Calculated properties

Task: estimate the SevenNet-0+D3(BJ) (machine-learned potential) result for a neutral Sc-on-Ga antisite defect in gallium scandium oxide (GaSc3O6) (space group #148) (40-atom cell, from the pure elements).
Answer: formation energy -4.40 eV

Task: estimate the SevenNet-0 (machine-learned potential) result for a neutral Cr self-interstitial in CrSiTe3 (space group #148) (30-atom cell, from the pure elements) (remark: doubtful: it includes the strain energy of another functional's geometry).
Answer: formation energy 0.77 eV

Task: estimate the MACE-MPA-0 (machine-learned potential) result for the neutral Li interstitial in periclase (MgO) (54-atom cell, O-rich) (remark: doubtful: it includes the strain energy of another functional's geometry).
Answer: formation energy 3.30 eV

Task: estimate the r2SCAN result for the neutral H interstitial in AlB2-type YB2 (24-atom cell, Y-rich).
Answer: formation energy 0.06 eV

Q: What does AM05 give for the neutral H interstitial in ordered W0.5Mo0.5N (space group #194) (32-atom cell, from the pure elements) (remark: doubtful: it includes the strain energy of another functional's geometry)?
A: The formation energy is 1.49 eV.

Task: estimate the PBE+D3(BJ) result for a neutral Mo-on-Ti antisite in TiMoS4 (space group P-6m2) (24-atom cell, from the pure elements).
Answer: formation energy 1.38 eV

Q: What does PBE give for a neutral Ni monovacancy in Cu3Au-type MnNi3 (32-atom cell, Ni-rich)?
A: The formation energy is 1.86 eV.

Task: estimate the revPBE+D3(BJ) result for a neutral N vacancy (site 4 of 8) in GeSi2N4 (space group Pm) (28-atom cell, from the pure elements) (remark: doubtful: it includes the strain energy of another functional's geometry).
Answer: formation energy 2.32 eV

Q: What does PBEsol give for a neutral Zn-on-Al antisite defect in intermetallic Sc2ZnAl (space group #225) (32-atom cell, from the pure elements) (remark: doubtful)?
A: The formation energy is 0.18 eV.

Task: estimate the PET-OMAD-S (machine-learned potential) result for a neutral Si vacancy (site 4 of 4) in Si4Ge3Sn (space group P3m1) (32-atom cell, from the pure elements).
Answer: formation energy 2.54 eV

Task: estimate the PET-OMat-S+D3(BJ) (machine-learned potential) result for a neutral S-on-C antisite defect in Ga2CS (space group #8) (under +3.6% of biaxial strain in the (10-10) plane (on the ordered crystal's own axes), 32-atom cell, from the pure elements).
Answer: formation energy -1.79 eV

Q: What does r2SCAN give for a neutral Zn-on-Si antisite defect in ilmenite-type ZnSiO3 (space group #148) (40-atom cell, from the pure elements)?
A: The formation energy is 7.59 eV.

Task: estimate the PBEsol result for a neutral Sc-on-Bi antisite defect in scandium bismuth oxide (Sc3BiO6) (space group #146) (40-atom cell, from the pure elements).
Answer: formation energy -5.64 eV

Task: estimate the SevenNet-0 (machine-learned potential) result for the neutral vacancy in 3R graphite (C) (32-atom cell, from the pure elements) (remark: doubtful: it includes the strain energy of another functional's geometry).
Answer: formation energy 7.28 eV
In experiments on C (graphite, P63/mmc), the vacancy formation energy is 7 eV.

Task: estimate the PBEsol result for the neutral O interstitial in 4H-Cu (space group #194) (36-atom cell, from the pure elements) (remark: doubtful).
Answer: formation energy 0.11 eV

Q: What does r2SCAN give for a neutral N self-interstitial in ordered Ge0.5Si2.5N4 (space group #166) (28-atom cell, from the pure elements)?
A: The formation energy is 5.77 eV.

Q: What does r2SCAN give for a neutral Au-on-In antisite defect in intermetallic Au2InGa2 (space group #194) (30-atom cell, from the pure elements)?
A: The formation energy is 0.85 eV.

Q: What does LDA give for a neutral P monovacancy (site 3 of 5) in Al6P5As (space group #6) (24-atom cell, from the pure elements) (remark: doubtful: it includes the strain energy of another functional's geometry)?
A: The formation energy is 4.07 eV.

Task: estimate the PET-MAD-S 1.6 (machine-learned potential) result for a neutral Zn-on-S antisite defect (next to 3 Cd and 1 Zn) in ordered Cd0.5Zn0.5S (space group #160) (28-atom cell, from the pure elements).
Answer: formation energy 3.93 eV

Task: estimate the r2SCAN result for a neutral Sb monovacancy (site 1 of 2) in ordered AlAs0.5Sb0.5 (space group #8) (32-atom cell, from the pure elements) (remark: doubtful: it includes the strain energy of another functional's geometry).
Answer: formation energy 3.87 eV

Q: What does rVV10 give for a neutral W monovacancy (next to 1 Se, 5 Te and 2 W) in ordered W0.5Mo0.5Se0.25Te1.75 (space group #6) (24-atom cell, from the pure elements)?
A: The formation energy is 1.06 eV.

Task: estimate the PBE result for a neutral Sb self-interstitial in CuAu-ordered GaSb0.5As0.5 (32-atom cell, from the pure elements).
Answer: formation energy 2.84 eV

Task: estimate the PBEsol result for a neutral Hf monovacancy (site 5 of 5) in ordered Hf0.9Zr0.1 (space group #187) (40-atom cell, Zr-rich).
Answer: formation energy 2.31 eV

Task: estimate the PBE result for a neutral S-on-Re antisite defect in ReSTe (space group #119) (24-atom cell, from the pure elements).
Answer: formation energy 2.91 eV

Task: estimate the PBEsol result for a neutral Sn monovacancy in zeta′-Au5Sn (24-atom cell, Au-rich).
Answer: formation energy 0.87 eV

Q: What does PBE give for a neutral In monovacancy (site 3 of 3) in ordered In0.5Al0.5N (space group #8) (36-atom cell, from the pure elements)?
A: The formation energy is 5.47 eV.

Task: estimate the PET-OMAD-S (machine-learned potential) result for the neutral H interstitial in Ga5N2P2As (space group #160) (40-atom cell, from the pure elements).
Answer: formation energy -0.15 eV

Q: What does PBEsol give for a neutral Sn-on-S antisite defect in copper zinc tin sulfide (Cu2ZnSnS4) (space group #82) (32-atom cell, from the pure elements) (remark: doubtful: it includes the strain energy of another functional's geometry)?
A: The formation energy is 2.01 eV.

Task: estimate the PBE result for a neutral P vacancy (next to 2 Ga and 2 In) in InGa4P5 (space group Imm2) (30-atom cell, from the pure elements).
Answer: formation energy 2.48 eV

Q: What does WC give for the neutral H interstitial in ordered Mg0.75Cd0.125Zn0.125O (space group #10) (32-atom cell, from the pure elements) (remark: doubtful: it includes the strain energy of another functional's geometry)?
A: The formation energy is 2.35 eV.

Task: estimate the SevenNet-l3i5 (machine-learned potential) result for the neutral H interstitial in ruthenium iron chloride (RuFeCl6) (space group #162) (24-atom cell, from the pure elements) (remark: doubtful: it includes the strain energy of another functional's geometry).
Answer: formation energy 0.41 eV

Task: estimate the r2SCAN result for a neutral Ge monovacancy (site 6 of 12) in SnPbSi10Ge12 (space group #1) (24-atom cell, from the pure elements).
Answer: formation energy 2.73 eV